Calculated properties

Compound & Symmetry & System & Theory & Result \\
\hline
Ni$_6$BSi$_2$ & P$\bar{6}$2m, no. 189 & sheared by +0.75% between the [1$\bar{1}$00] and [11$\bar{2}$0] axes & SevenNet-l3i5 (machine-learned potential) & strain energy E$_s$ 0.117 meV per atom; shear stress 0.480 GPa \\
Ag & Fm-3m & +1.2% uniaxial strain along [110] & SCC-DFTB (tight binding) & strain energy E$_s$ 0.395 meV per atom; longitudinal stress in uniaxial tension (+) or compression (−) 0.567 GPa \\
InSc$_2$YN$_4$ & I4/mmm, no. 139 & uniaxial strain ε = -1.5% along [110] & DFT-PBE & strain energy E$_s$ 2.735 meV per atom; longitudinal stress in uniaxial tension (+) or compression (−) -4.479 GPa \\
Al$_2$NP & P3m1, no. 156 & sheared by +6.75% between the [0001] and [1$\bar{1}$00] axes & DFT-PBEsol & strain energy E$_s$ 9.624 meV per atom; shear stress 2.958 GPa \\
HgTe & P3221 & -2% biaxial strain in the (0001) plane & PET-OMat-S+D3(BJ) (machine-learned potential) & strain energy E$_s$ 3.427 meV per atom; mean in-plane normal stress in the tension-positive convention -0.871 GPa \\
GaAl3As4 & Amm2 & +3% uniaxial strain along [100], other dimensions held & DFT-PBEsol & strain energy E$_s$ 8.071 meV per atom; longitudinal stress in uniaxial tension (+) or compression (−) 3.705 GPa \\
Ti$_2$ZrBa$_3$O$_9$ & Cmmm, no. 65 & uniaxial strain ε = +3% along [100] & DFT-PBE & strain energy E$_s$ 8.918 meV per atom; longitudinal stress in uniaxial tension (+) or compression (−) 7.081 GPa \\
PbSi5N8 & R-3m & +4.5% biaxial strain in the (0001) plane, other dimensions held & DFT-PBE & strain energy E$_s$ 68.46 meV per atom; mean in-plane normal stress in the tension-positive convention 23.02 GPa \\
hexagonal lanthanum trichloride & P6$_3$/m, no. 176 & -1.6% isotropic strain within the (0001) plane & PET-MAD-S 1.6 (machine-learned potential) & strain energy E$_s$ 1.664 meV per atom; mean in-plane normal stress in the tension-positive convention -0.621 GPa \\
Bi$_2$Na$_2$S$_3$Se & Imm2, no. 44 & under uniaxial strain of -3.6% in the [010] direction, other dimensions fixed & DFT-PBE & strain energy E$_s$ 14.60 meV per atom; longitudinal stress in uniaxial tension (+) or compression (−) -5.498 GPa \\
WMoCo6 & P-6m2 & +5.4% shear strain between [1-100] and [0001] & PET-OMat-S (machine-learned potential) & strain energy E$_s$ 12.26 meV per atom; shear stress 6.366 GPa \\
lead hafnium oxide & R3m, no. 160 & -1% isotropic strain within the (0001) plane & PET-OMat-S (machine-learned potential) & strain energy E$_s$ 2.542 meV per atom; mean in-plane normal stress in the tension-positive convention -2.801 GPa \\
Sn$_8$CuAu & C222, no. 21 & +1% (001) biaxial strain, out-of-plane dimension fixed & SevenNet-l3i5 (machine-learned potential) & strain energy E$_s$ 1.639 meV per atom; mean in-plane normal stress in the tension-positive convention 1.004 GPa \\
Sn$_2$S$_3$Se & P3m1, no. 156 & +3% isotropic strain within the (11$\bar{2}$0) plane & PBE+D3(BJ) & strain energy E$_s$ 9.590 meV per atom; mean in-plane normal stress in the tension-positive convention 2.082 GPa \\
WSSe & P$\bar{3}$m1, no. 164 & uniaxial strain ε = +0.75% along [11$\bar{2}$0] & PBE+D3(BJ) & strain energy E$_s$ 0.697 meV per atom; longitudinal stress in uniaxial tension (+) or compression (−) 1.619 GPa \\
ZnMg$_3$O$_4$ & P4/mmm, no. 123 & uniaxial strain ε = -3% along [001] & rigid-ion Morse (force field) & strain energy E$_s$ 7.436 meV per atom; longitudinal stress in uniaxial tension (+) or compression (−) -8.921 GPa \\
nitratine (NaNO3) & R-3c & +1.5% biaxial strain in the (0001) plane, other dimensions held & SevenNet-l3i5+D3(BJ) (machine-learned potential) & strain energy E$_s$ 1.472 meV per atom; mean in-plane normal stress in the tension-positive convention 1.217 GPa \\
Al$_2$CuNi & P4/mmm, no. 123 & -1% isotropic strain within the (100) plane & MACE-MPA-0 (machine-learned potential) & strain energy E$_s$ 0.867 meV per atom; mean in-plane normal stress in the tension-positive convention -1.067 GPa \\
NiAgCu2 & R3m & +1% uniaxial strain along [0001] & EAM (force field) & strain energy E$_s$ 0.611 meV per atom; longitudinal stress in uniaxial tension (+) or compression (−) 1.485 GPa \\
disilver selenide & Fm$\bar{3}$m, no. 225 & +2.4% (001) biaxial strain, out-of-plane dimension fixed & DFT-PBEsol & strain energy E$_s$ 10.94 meV per atom; mean in-plane normal stress in the tension-positive convention 3.149 GPa \\
diantimony tritelluride & Pnma, no. 62 & +2% isotropic strain within the (100) plane & DFT (LDA) & strain energy E$_s$ 4.682 meV per atom; mean in-plane normal stress in the tension-positive convention 1.150 GPa \\
Ge$_3$Si$_3$N$_8$ & Imm2, no. 44 & +3% isotropic strain within the (001) plane & PET-OMat-S+D3(BJ) (machine-learned potential) & strain energy E$_s$ 24.02 meV per atom; mean in-plane normal stress in the tension-positive convention 13.11 GPa \\
cubic caesium lead bromide & - & sheared by +1.8% between the [001] and [110] axes & DFT-PBE & strain energy E$_s$ 0.154 meV per atom; shear stress 0.077 GPa \\
GaAl2As3 & P3m1 & +1.5% biaxial strain in the (0001) plane & GFN1-xTB (tight binding) & strain energy E$_s$ 3.788 meV per atom; mean in-plane normal stress in the tension-positive convention 1.749 GPa \\